Compound, Space group, Method, Remark, Bulk modulus divided by modulus of rigidity, Longitudinal wave velocity [km/s], Speed of sound (transverse waves) [km/s], Average sound speed v_avg [km/s], Debye temperature T_D [K], "κ_L,min [W m-1 K-1]"
YFeC2, Amm2, r²SCAN, "metallic, and in good metals electrons carry most of the heat", 1.63, 7.03, 4.09, 4.54, 583, 1.6